Calculated properties

r2SCAN+SOC predicts that Au₃SeF₂ in Immm has a volume of 18.2 Å³ per atom.
r2SCAN+SOC predicts that LaPtGa3 in I4mm has a volume of 20.0 Å³ per atom.
PBEsol predicts that KGaGeS₄ in I4̄ has a volume of 25.5 Å³ per atom.
r2SCAN+D3(BJ) predicts that Sr₂GeO₄ in Ama2 (biaxial ε∥ = -2%, (010) plane) has a mean electronic relative permittivity of 3.177 and a long-wavelength refractive index (mean over directions) of 1.782.
HSE06 gives Na₂PdO₂ in Cmc2₁ a theoretical band gap of 3.41 eV.
MACE-MPA-0 (machine-learned potential) predicts that Y4Ga2O in I4/mmm has a bulk modulus of 71 GPa.
PBEsol gives LaTaAs2 in R-3m (remark: without LO-TO splitting) a top optical phonon of 219 cm⁻¹.
r2SCAN predicts that KNaBa₂Br₆ in R3 (biaxial ε∥ = +1.5%, (0001) plane) has a strain normal to the (0001) plane of -2.069 %.
MACE-MPA-0 (machine-learned potential) predicts that MgLuNO in P4/mmm has an elastic constant C44 of 148.1 GPa, a Poisson's ratio (Hill average) of 0.193, a longitudinal speed of sound in a polycrystal of 6.774 km/s, a transverse speed of sound in a polycrystal of 4.180 km/s and an elastic Debye temperature of 602.5 K.
MACE-MPA-0 (machine-learned potential) predicts that CoPt₂Al₄ in R3̄m has an energy of formation of -0.87 eV per atom.
rVV10 gives HfSnTe₃S in P1̄ (remark: doubtful: it relaxed to a cell whose proportions differ from the given one's by over 8%) an energy of formation of -0.55 eV per atom.
HSE06 predicts that In₂N in P6₃mc has a lowest optical phonon at the zone centre (negative if imaginary) of 35.29 cm⁻¹.
DD-PBE0+SOC predicts that Y3AgO6 in P2/m has a theoretical smallest direct gap of 2.787 eV.
MACE-MPA-0 (machine-learned potential) predicts that HfPtPdCu in I4̄m2 (+2.4% biaxial strain in (001), no Poisson relaxation) (remark: without LO-TO splitting) has a top optical phonon of 147 cm⁻¹.
r2SCAN gives Cu₂GaZn₃ in P4̄m2 (constrained to the Cu₂GaAl₃ lattice) a resistivity from phonons at 300 K (in the basal plane) of 6.787 μΩ cm, a resistivity from phonons at 300 K (along c) of 7.439 μΩ cm, an electron-phonon coupling constant λ of 0.522 and an electrons' mean free path at 300 K of 11.39 nm.
r2SCAN predicts that TaWRu₄Ir₂ in C2/m has an energy of formation of -0.29 eV per atom.